DFT results

* W3MoS3Se5 (P3m1), P substituting for Se (site 1 of 5), 1 in 15: LDA (remark: doubtful) total magnetization of the cell 0.181 Bohr magnetons, largest on-site spin moment 0.037 Bohr magnetons
* Si2SSe3 (Cm), I substituting for Se (site 1 of 3), 1 in 24: r2SCAN+D3(BJ) total magnetization of the cell 1 Bohr magnetons, largest on-site spin moment 0.141 Bohr magnetons
* MnSe2O5 (#15), neutral manganese vacancy defect, 32-atom simulation cell: r2SCAN+rVV10 total magnetization of the cell 13 Bohr magnetons, largest on-site spin moment 4.293 Bohr magnetons
* CaMn2I6 (#162), sulfur on the iodine site, 1 out of 18: r2SCAN total magnetization of the cell 29 Bohr magnetons, largest on-site spin moment 4.635 Bohr magnetons